* zirconium(IV) selenide in R-3m, #166, (0001)-plane biaxial strain: +1.5%: r²SCAN+D3(BJ) strain-induced change in total energy 4.691 meV/atom, average in-plane stress (tensile positive) 1.906 GPa
* Zn4OTe2S in P-42m, #111: LDA electronic density of states near the Fermi level (within about 0.4 eV) 0.160 states/eV per atom
* Pb2Si3C3 in Pm, #6: PBEsol (remark: without LO-TO splitting) top zone-centre optical mode 977 cm-1
* HfMo3 in P4/mmm: PET-OMAD-S (machine-learned potential) bulk elastic modulus 201 GPa
* GaAlPSb in I212121: HSE06 calculated Eg^dir 1.117 eV
* AgPdYCa in F-43m, #216: r2SCAN electronic density of states near the Fermi level (within about 0.2 eV) 0.601 states/eV per atom, mean carrier speed at the Fermi energy 6.698 10⁵ m/s, unscreened plasma energy averaged over polarisation directions 5.832 eV, ρ × λ (directional average) 10.36 10⁻¹⁶ Ω m²
* GaIn2Te2Se in P-3m1, #164: HSEsol bulk elastic modulus 57 GPa
* rhombohedral C3S in R3m, #160, (10-10)-plane biaxial strain: -1.2%: PBEsol unit cell dimension c 24.76 Å, density 3.174 g/cm3, average distance from each atom to its closest neighbor 1.942 Å, minimum first-shell coordination distance d_min of Ca 2.293 Å, d_max from Ca to its first coordination shell 2.461 Å, out-of-plane strain ε⊥ for the (10-10) orientation 0.914 % [experiment: unstrained Ca3SiO5 (R, R3m): a = 7.057, c = 24.974 Å (single crystal); unstrained Ca3SiO5 (hexagonal, R3m): density = 3.224 g/cm³]
* WCo2Si6 in C222, #21: rVV10 electronic density of states near the Fermi level (within about 0.2 eV) 0.739 states/eV per atom
* NaSr2O2Br in R-3m, #166: M08-HX calculated band-gap energy 5.20 eV
* fergusonite lutetium orthoniobate: SCAN+rVV10 heat of formation -3.54 eV atom⁻¹
* RhZrTi2 in P4/mmm, #123: MS2 electronic density of states near the Fermi level (within about 0.2 eV) 1.053 states/eV per atom, mean carrier speed at the Fermi energy 2.719 10⁵ m/s